Computed values

crystal, case, functional, remark, magnetic moment of the Ni solute [μB]
Ni at the Σ3(111)[1-10] symmetric tilt CTB of fcc Rh, "substitutional (Rh replaced), solute loading 3.2 atoms per nm²", DFT (PBEsol), the functionals differ on the solute's moment, 0.00